- Ti3TaSiC2 (space group Cmcm, orthorhombic): r²SCAN volume 12.8 Å³ per atom
- lead beryllium zinc telluride PbBeZn2Te4 (space group P3m1, trigonal): PET-OMat-S+D3(BJ) (machine-learned potential) (remark: without LO-TO splitting) highest zone-center phonon 447 cm⁻¹
- SnLi8GeO8 (space group Amm2, orthorhombic): HSE06 computed smallest direct gap 5.118 eV, hole mass (harmonic mean over directions) 1.454 m_e
- Li6AsSb (space group P-6m2, hexagonal): r²SCAN volume 18.0 Å³ per atom
- lead zinc telluride Pb3ZnTe4 (space group P-43m, cubic): GFN1-xTB (tight binding) volume 40.1 Å³ per atom
- intermetallic Mn2Ru5RhGa4 (space group Cm, monoclinic): GGA-PBEsol (remark: not the ground state) lattice constant a 8.399 Å, lattice constant b 5.979 Å, lattice constant c 6.622 Å, density 10.50 g/cm³, mean distance to the nearest neighbour 2.539 Å, β of the conventional cell 108.5 °
- hafnium zirconium oxide Hf5ZrO3 (space group R3, rhombohedral): MS-B86bl computed band gap 0.00 eV
- magnesium cadmium mercury telluride Mg2Cd2HgTe5 (space group Cm, monoclinic): PET-MAD-S 1.6 (machine-learned potential) volume 34.6 Å³ per atom
- intermetallic Mo3Mg (space group Pm-3n, cubic), cell parameters taken from Mo3Zn: r²SCAN density of states within about 0.2 eV of the Fermi level 0.738 states/eV per atom, shear modulus (Hill average) 101.6 GPa, Young's modulus (Hill average) 268.2 GPa, elastic constant C11 447.9 GPa, elastic constant C12 147.2 GPa, elastic constant C44 77.82 GPa
- C4H9Cl2F3O3PTeSb (space group P2_1/c, monoclinic): SevenNet-l3i5+D3(BJ) (machine-learned potential) lowest optical phonon at the zone centre (negative if imaginary) 18.50 cm⁻¹
- hafnium carbide Hf2C (space group P-3m1, trigonal): OFR2 formation energy -0.76 eV per atom
- barium tin oxide Ba4Sn3O10 (space group I4/mmm, tetragonal): SevenNet-0 (machine-learned potential) (remark: without LO-TO splitting) highest zone-center phonon 615 cm⁻¹
- wurtzite mercury(II) sulfide (space group P6_3mc, hexagonal): Stillinger-Weber (force field) elastic constant C44 21.88 GPa, Poisson's ratio (Hill average) 0.342, longitudinal speed of sound in a polycrystal 3.623 km/s, transverse speed of sound in a polycrystal 1.776 km/s, elastic Debye temperature 202.7 K; vs observed: HgS (cinnabar, P3121): longitudinal speed of sound = 2.4 km/s, transverse speed of sound = 1.27 km/s; HgS (phase not stated): Debye temperature = 152 K (calorimetric, extrapolated to 0 K)
- strontium titanium oxide SrTi3O7 (space group P2_1/m, monoclinic), under uniaxial strain of +2% in the [100] direction: evGW0@r2SCAN computed smallest direct gap 5.207 eV
- La6P2SbAs3 (space group Cm): GGA-PBEsol volume 28.7 Å³ per atom
- BeCuGaS3 (space group Cc): HSE06 computed smallest direct gap 2.978 eV
- C8H7BrO2Ru (space group P-1), at 2 GPa: r2SCAN+D3(BJ) lowest optical phonon at the zone centre (negative if imaginary) 50.44 cm⁻¹
- Ni3In2Bi (space group P6/mmm), +2.25% biaxial strain in the (0001) plane: LDA density of states within about 0.2 eV of the Fermi level 0.686 states/eV per atom, energy relative to the unstrained cell 11.69 meV/atom, mean in-plane stress, positive in tension 4.753 GPa
- carbon ditelluride (space group Pnma, orthorhombic): MVS hole mass (harmonic mean over directions) 0.644 m_e
- intermetallic La2FeIr4Sn3 (space group P-4m2, tetragonal): r²SCAN lowest optical phonon at the zone centre (negative if imaginary) 41.07 cm⁻¹
- Sc2MgSiO6 (space group R-3, rhombohedral): MN12-SX computed band gap 6.68 eV
- intermetallic Rh5Au (space group P4/mmm, tetragonal), cell parameters taken from Rh5Ni: r2SCAN-L computed band gap 0.00 eV
- cubic perovskite potassium zinc trifluoride, (110) biaxial strain, ε = +1.2%: GGA-PBEsol electron effective mass 0.44 electron masses
- BiTeS (space group C2/m): GGA-PBEsol lattice constant a 14.83 Å, lattice constant b 4.266 Å, lattice constant c 5.642 Å, density 6.872 g/cm³, mean distance to the nearest neighbour 2.749 Å, β of the conventional cell 93.60 °